Calculated properties

According to r2SCAN+U+rVV10, Br$_{6}$Rb$_{3}$Ti in P2$_{1}$/c, No. 14 has a convex hull distance ΔE$_{hull}$ of 18 meV per atom and a density of 3.67 g/cc.
At the r2SCAN+rVV10 level, Er$_{3}$Na$_{3}$Te$_{8}$Th in R$\bar{3}$m, No. 166 (remark: 4f levels left out) shows a convex hull distance ΔE$_{hull}$ of 19 meV per atom, a density of 6.18 g/cc and an energy of formation including the spin-orbit interaction of -1.489 eV per atom.